Computed values

DFT-r2SCAN run on a Ge dangling bond (backed by two Si and one Ge) near the interface of SiO2 on relaxed Si0.5Ge0.5(001), 0.9 Å into the Si0.5Ge0.5 from interface 1, total charge -1, reaction: Ge-H + H in a bond of the channel → bare Ge + H2 (remark: one path at one site in one model; the bonds that change differ from those named; the same calculation in HSE06 missed its lab check) finished: energy of the initial state relative to the neutral dangling bond alone, H2 in the gas and an electron at the conduction edge of Si0.5Ge0.5 = -0.12 eV, energy of the transition state relative to the neutral dangling bond alone, H2 in the gas and an electron at the conduction edge of Si0.5Ge0.5 = 0.29 eV, energy of the final state relative to the neutral dangling bond alone, H2 in the gas and an electron at the conduction edge of Si0.5Ge0.5 = 0.03 eV